Calculated properties

## Hg3SiO2F6 (P-3m1, #164)
r²SCAN+rVV10 results
average volume per atom: 15.2 Å³ per atom

## C12H10Cl2HgN4O2 (P2/c, #13)
r²SCAN+rVV10 results
calculated min. direct gap: 2.98 eV
calculated E_gap with SO coupling: 2.98 eV

## Sc4NiIr2 (R-3m, #166)
DFT (r2SCAN) results
resistivity–mean free path product along the worst axis: 14.6 ×10⁻¹⁶ Ω m²

## Sc4Zn2Al5 (P2/m, #10)
DFT (r2SCAN) results
color coordinate L*: 77
redness (a*): 2
yellowness (b*): -1
metric chroma C*ab: 2